Simulation summary

[DFT (r2SCAN)] AgTi2 (I4/mmm, #139): field gradient Vzz (Ti) = 0.69 ×10²¹ V/m², field gradient's asymmetry (Ti) = 0.00, quadrupole coupling size (Ti) = 4.15 MHz, highest NQR line (Ti) = 0.888 MHz, field gradient Vzz (Ag) = -4.73 ×10²¹ V/m², field gradient's asymmetry (Ag) = 0.00